Calculated properties

At the binary-encounter-Bethe (BEB) theory on G0W0 levels//ωB97X-D3(BJ) level, gaseous B(OH2) (name: aquaboron) (remark: not checked against measurements) shows an electron-impact ionisation rate coefficient for Maxwellian electrons at kT = 2 eV of 9.7e-16 m³/s, an electron-impact ionisation rate coefficient for Maxwellian electrons at kT = 3 eV of 4.2e-15 m³/s, an electron-impact ionisation rate coefficient for Maxwellian electrons at kT = 5 eV of 1.6e-14 m³/s and an electron-impact ionisation rate coefficient for Maxwellian electrons at kT = 10 eV of 5.4e-14 m³/s.
At the ωB97M-V//ωB97X-D3(BJ) level, the gas-phase protolysis Sc(acac)3 + HCl → Sc(acac)2Cl + Hacac (Hacac: acetylacetone (enol), acac: acetylacetonate) shows an Eckart tunnelling factor κ at 100 °C for the highest TS of 1, an Eckart tunnelling factor κ at 200 °C for the highest TS of 1, an Eckart tunnelling factor κ at 300 °C for the highest TS of 1 and an Eckart tunnelling factor κ at 400 °C for the highest TS of 1.
According to r²SCAN with HSE06 band edges, Fe on Zn's site in Zn4SeS3 (space group P-43m) (an ordered alloy, in the growth that favours it most, with chemical potentials relative to the elements of -0.34 eV for Fe and -1.19 eV for Zn) (remark: not checked against measurements) has a defect formation energy at the valence band maximum (q = +1) of -0.72 eV, a defect formation energy at the valence band maximum (q = 0) of 0.27 eV, a defect formation energy at the valence band maximum (q = -1) of 2.98 eV and a formation energy with the Fermi level at midgap of 0.27 eV.
According to HSE06 ΔSCF on r²SCAN+rVV10 geometries, an N atom (bonded to 2 C and Ta, and to Al of the surface; N-C 1.49 Å, N-Ta 2.22 Å, N-surface Al 1.99 Å) of intact adsorbed Ta(NMe2)5 on clean (0001)-oriented α-Al$_2$O$_3$ surface (surface coverage 0.73 nm⁻²) (remark: not checked against measurements; partly dissociated, with a bond stretched by over 18%; at best metastable, as a reacted form is lower) has a nitrogen 1s core-level binding-energy shift relative to N bonded to 2 C and Ta in gaseous Ta[N(CH3)2]5, mean of 5 atoms of this kind of 1.44 eV.
According to DFT-r2SCAN, interstitial He atom at the C-type core of the Frank partial of vacancy character in CSi (space group #186) (polytype 4H, Burgers vector b = 1/4[0001], line sense ⟨11-20⟩, fault lying in (0001), best core structure located, defects 12.3 Å apart along the core) (remark: this method missed its lab check in Si; the clean core has a lower form, which was corrected for; the core shifts or is rebuilt, so it depends on the defects' spacing) has a segregation energy to the dislocation for charge state 0, sign chosen so that positive means attraction of 0.64 eV.
According to rev-vdW-DF2, CHCC on the Al/Cu-terminated (101) facet of the θ phase of CuAl$_2$ (remark: the surface itself rearranges) has a shortest adsorbate-to-substrate C–Al bond distance of 2.02 Å, a shortest adsorbate-to-substrate C–Cu bond distance of 2.17 Å, a longest intra-adsorbate C-C bond length of 1.33 Å and a r(C–H) within the adsorbate of 1.09 Å.
At the r²SCAN with HSE06 band edges level, interstitial gold in α-O$_2$Te (space group #92) (remark: a lower state may be missing; spin-orbit coupling matters here, and is left out; less sure for a partly filled d or f shell; the carriers may be the host's own; an unsure finite-size correction; a charge may not be stable; the host's gap may be too narrow) shows a triple donor level (+3/+2) above E$_v$ of 1.05 eV and a triple donor level (+3/+2) below E$_c$ of 3.11 eV.
According to ωB97M-V//ωB97X-D3(BJ), the gas-phase abstraction Ru(C2H5)Cp(CO)2 + Br → Ru(CH3CH)Cp(CO)2 + HBr (remark: this method missed its lab check on transition metals' reaction enthalpies) has a heat of reaction ΔH at 298 K of 45.8 kJ/mol, a free enthalpy of reaction Δ$_r$G at 100 °C and 1 bar of 32.0 kJ/mol, a free enthalpy of reaction Δ$_r$G at 200 °C and 1 bar of 28.2 kJ/mol, a free enthalpy of reaction Δ$_r$G at 300 °C and 1 bar of 24.4 kJ/mol and a free enthalpy of reaction Δ$_r$G at 400 °C and 1 bar of 20.6 kJ/mol.
According to harmonic transition-state theory on RPBE//rev-vdW-DF2, the elementary step HCOOH* → HCO* + OH* over Ru(0001) in the presence of 2.0 preadsorbed CH$_2$CHCHCH$_2$ species per nm² (slab cell with a surface area of 1.02 nm²) has a lg(k$_{fwd}$/s⁻¹) at 200 °C of 6.5, a lg(k$_{fwd}$/s⁻¹) at 300 °C of 7.6 and a lg(k$_{fwd}$/s⁻¹) at 400 °C of 8.3.
At the HSE06 on r²SCAN geometries level, an O atom (bonded to 3 In and 1 Zn; 2.89 Å from the defect) at an O vacancy (charge 0; the missing O was bonded to 2 In, 1 Ga and 1 Zn; nearest metals Zn at 1.5 Å, Ga at 1.7 Å, In at 2.2 Å, In at 2.7 Å and In at 3.2 Å) in amorphous In-Ga-Zn oxide (In:Ga:Zn = 3:2:1) (remark: such values missed their lab check; a learned potential made the glass) shows a ¹⁷O quadrupolar coupling constant C_Q of -2.04 MHz.
At the DFT-r2SCAN level, an O atom (bonded to 1 In and 2 Zn; to 1 In, 1 Ga and 2 Zn without the defect; 2.30 Å from the defect) at an O vacancy (charge +2; the missing O was bonded to 1 In, 1 Ga and 1 Zn; nearest metals In at 2.1 Å, Zn at 2.3 Å, Ga at 2.6 Å, Ga at 3.7 Å and Ga at 3.9 Å) in amorphous In-Ga-Zn oxide (In:Ga:Zn = 1:2:1) (remark: not checked against measurements; a learned potential made the glass; without the cell's charged background, about 0.2 eV higher per unit of positive charge; with the core hole its sign may differ) shows an initial-state O 1s core-level shift (CLS) from the mean O binding energy in the defect-free film of 0.02 eV and a defect-induced initial-state shift in the O 1s binding energy of the same atom of 0.34 eV.
At the r²SCAN ΔSCF on r²SCAN+rVV10 geometries level, a surface Co atom (bonded to 9 Co, and to C and O of the adsorbate; level with the adsorbate-free surface's top heavy atom; one of 3 alike) beside the adsorbed product of the step CCTBA → CO* + C11H10Co2O5* (CCTBA dissociates at its Co-C bond) on bare Co(0001) slab (surface coverage 1.19 nm⁻²) (remark: its lab check passed, but had no case like this; its calibration, in a metal, may not carry over; the product may have lower forms; about the mean of a spin-split line) shows an E$_B$(Co 2p3/2) (E$_F$ = 0, calibrated to one experimental line) of 778.31 eV.